| formula | space group | case | method | S (300 K, doping 1e+18 cm⁻³) [μV K⁻¹] | S (300 K, doping 1e+19 cm⁻³) [μV K⁻¹] | S (300 K, doping 1e+20 cm⁻³) [μV K⁻¹] | S (300 K, doping 1e+21 cm⁻³) [μV K⁻¹] |
|---|---|---|---|---|---|---|---|
| SrLiB3S6 | Cc | hole carriers | r2SCAN+SOC | 657 | 458 | 263 | 75 |